| Formula | Symmetry | System | Method | Remark | Result |
|---|---|---|---|---|---|
| In4SiS4 | No. 9 | - | r²SCAN+rVV10 | - | shortest Si–S bond length 2.12 Å; shortest In–S bond length 2.62 Å |
| lithium hexafluoroarsenate(V) (LiAsF6) | No. 148 | negative charge carriers (e⁻) | HSE06 + SOC | - | 900 K Seebeck coefficient when doped to 1e+18 carriers per cubic centimeter -653 μV K⁻¹; 900 K Seebeck coefficient when doped to 1e+19 carriers per cubic centimeter -455 μV K⁻¹; 900 K Seebeck coefficient when doped to 1e+20 carriers per cubic centimeter -261 μV K⁻¹; 900 K Seebeck coefficient when doped to 1e+21 carriers per cubic centimeter -99 μV K⁻¹ |
| rhenium dioxytrifluoride (ReO2F3) | No. 14 | - | r²SCAN+rVV10 and r²SCAN | - | frequency of the strongest IR mode 1028 1/cm; IR intensity of the most intense mode 271 km/mol; total infrared intensity 1556 km/mol; highest polar longitudinal optical phonon frequency 1080 1/cm |
| BaInGeF | P4/nmm | - | r²SCAN+rVV10 | - | one-dimensional rms displacement of Ba atoms at 0 K 0.040 Å; one-dimensional rms displacement of In atoms at 0 K 0.042 Å; one-dimensional rms displacement of Ge atoms at 0 K 0.047 Å; one-dimensional rms displacement of F atoms at 0 K 0.067 Å |
| RbHoS2 | No. 166 | at 300 K | r²SCAN+rVV10 | - | lattice thermal conductivity κ_L of an individual 100 nm crystallite along the a axis 4.1 W/mK; κ_L ∥ b (within one 100 nm grain) 4.1 W/mK; single-grain lattice thermal conductivity κ_l (c axis, 100 nm grain) 2.0 W/mK |
| ordered Ba3As0.5P1.5 | No. 146 | - | r²SCAN+rVV10 and r²SCAN | signs depend on the cell's orientation | piezoelectric coefficient d11 -0.9 pC/N; piezoelectric coefficient d14 0.5 pC/N; piezoelectric coefficient d15 5.3 pC/N; piezoelectric coefficient d22 0.1 pC/N; piezoelectric coefficient d31 -1.4 pC/N; piezoelectric coefficient d33 5.4 pC/N |
| Fe7Co | No. 123 | - | DFT (PBEsol) | - | current-weighted average electron MFP ⟨ℓ⟩ at 300 K 11 nm; current spin polarization (majority spin positive) 18 % |
| magnesium dititanate (MgTi2O5) | No. 4 | - | r2SCAN meta-GGA | signs depend on the cell's orientation | piezoelectric coefficient d14 1.0 pC/N; piezoelectric coefficient d16 -2.6 pC/N; piezoelectric coefficient d21 0.7 pC/N; piezoelectric coefficient d22 -1.0 pC/N; piezoelectric coefficient d23 -0.4 pC/N; piezoelectric coefficient d25 -1.3 pC/N |
| Pr2NCl3 | No. 72 | negative charge carriers (e⁻) | r²SCAN + SOC | - | peak τ-scaled power factor σS²/τ at 300 K 15 ×10¹⁰ W/(m K² s); peak τ-scaled power factor σS²/τ at 600 K 33 ×10¹⁰ W/(m K² s); peak τ-scaled power factor σS²/τ at 900 K 43 ×10¹⁰ W/(m K² s) |
| BaIn2 | No. 74 | - | r2SCAN meta-GGA | - | resistivity at 300 K with current parallel to a 30 μΩ-cm; electrical resistivity along the b axis at 300 K 70 μΩ-cm; c-axis resistivity at 300 K 52 μΩ-cm |
| CsB3H8 | Cmcm | - | r2SCAN meta-GGA | without LO-TO splitting | ω_max(Γ) 2556 1/cm |
| AgCuIn2Sn2S8 | No. 44 | - | r2SCAN meta-GGA | - | square of the largest thickness-shear coupling factor k 0.7 %; maximum clamped-film piezoelectric constant e_31,f 0.16 C/m²; highest piezoelectric harvester figure of merit 0.23 GPa |